DFT results

crystal  case  method  remark  result
Cl-adsorbed ZrN(100) (θ = 9.5 Cl/nm², initially adsorbate-free surface)  reaction Cl(g) → Cl(surface), 0.84 nm² surface cell  rev-vdW-DF2//r²SCAN+rVV10  not checked against measurements  average ΔE of reaction over the coverage range from zero to the present coverage -4.03 eV
AlN(0001) with a 3:4 F:top-layer Al ratio, after substitution of 4.0 N nm⁻² by 3 F apiece  reaction N(surface) + 3 HF(g) → 3 F(surface) + NH3(g), 1.00 nm² surface cell  HSE06//r²SCAN+rVV10  not checked against measurements; a rebuilt layer, which a real surface needn't reach; the polar slab has an unscreened field  average ΔE of reaction over the coverage range from zero to the present coverage -4.06 eV; incremental reaction energy, averaged from 3.0 per nm² up to this coverage -3.79 eV
F-adsorbed HfN(100) (θ = 9.8 F/nm², initially adsorbate-free surface)  reaction HF(g) → F(surface) + 1/2 H2(g), 0.81 nm² surface cell  r²SCAN+rVV10  not checked against measurements; a rebuilt layer, which a real surface needn't reach; r2SCAN+rVV10's magnetism here may be an artefact  average ΔE of reaction over the coverage range from zero to the present coverage -2.47 eV
4H-SiC(000-1) surface with every top C atom bearing one H, once 24.4 O/nm² have been adsorbed  reaction O(g) → O(surface), 0.98 nm² surface cell  r²SCAN+rVV10  this method missed its lab check on metals; a rebuilt layer, which a real surface needn't reach; on the hexagonally stacked one of this polytype's two terraces  average ΔE of reaction over the coverage range from zero to the present coverage -5.97 eV
Cl-substituted a-Al2O3 (initially bare, 7.2 O nm⁻² replaced, 2 Cl for each)  reaction O(surface) + 2 HCl(g) → 2 Cl(surface) + H2O(g), 1.11 nm² surface cell  rev-vdW-DF2//r²SCAN+rVV10  not checked against measurements; a rebuilt layer, which a real surface needn't reach; one patch of a glass that a learned potential made  incremental reaction energy, averaged from 5.4 per nm² up to this coverage 0.09 eV
initially bare Ag(111), after adsorbing 4.6 F per nm²  reaction F(g) → F(surface), 0.86 nm² cell  rev-vdW-DF2//r²SCAN+rVV10  r2SCAN+rVV10 missed its lab check  average ΔE of reaction over the coverage range from zero to the present coverage -3.69 eV
fluorinated monoclinic HfO2(001) with a bridging F coverage of 7.6 per nm², in which 3.8 O per nm² have been replaced by 2 F each  reaction O(surface) + 2 HF(g) → 2 F(surface) + H2O(g), 1.05 nm² surface cell  HSE06//r²SCAN+rVV10  not checked against measurements; the starting surface has a lower form  average ΔE of reaction over the coverage range from zero to the present coverage -1.58 eV; incremental reaction energy, averaged from 2.8 per nm² up to this coverage -1.46 eV
initially bare Si(111), with adatoms and rest atoms (2×2), after adsorbing 11.7 Br per nm²  reaction HBr(g) → Br(surface) + 1/2 H2(g), 1.53 nm² cell  r²SCAN+rVV10  this method missed its lab check on metals; a rebuilt layer, which a real surface needn't reach; this coverage is unstable against its neighbours, or a lower structure was missed  average ΔE of reaction over the coverage range from zero to the present coverage -1.28 eV
bare Rh(111) following nitrogen adsorption, 16.1 × 10¹⁴ cm⁻² N added  reaction NH3(g) → N(surface) + 3/2 H2(g), 0.75 nm² surface cell  r²SCAN+rVV10  this method missed its lab check; a rebuilt layer, which a real surface needn't reach; r2SCAN+rVV10's magnetism here may be an artefact  average ΔE of reaction over the coverage range from zero to the present coverage 1.34 eV
bare W(100) following fluorine adsorption, 5.0 × 10¹⁴ cm⁻² F added  reaction F(g) → F(surface), 0.80 nm² surface cell  rev-vdW-DF2//r²SCAN+rVV10  r2SCAN+rVV10 missed its lab check; r2SCAN+rVV10's magnetism here may be an artefact  average ΔE of reaction over the coverage range from zero to the present coverage -5.68 eV
H-adsorbed β-Si3N4(0001) (rearranged, initially bare, 12.0 atoms/nm²)  reaction H(g) → H(surface), 1.50 nm² surface cell  rev-vdW-DF2//r²SCAN+rVV10  not checked against measurements; a rebuilt layer, which a real surface needn't reach; its edge-sharing tetrahedra may be unusually reactive  average ΔE of reaction over the coverage range from zero to the present coverage -3.60 eV
initially clean monoclinic WO3(001) with 2.8 O per nm² each replaced by 2 Br  reaction O(surface) + 2 HBr(g) → 2 Br(surface) + H2O(g), 1.08 nm² surface cell  RPBE//r²SCAN+rVV10  not checked against measurements  average ΔE of reaction over the coverage range from zero to the present coverage 0.35 eV; incremental reaction energy, averaged from 1.8 per nm² up to this coverage 0.39 eV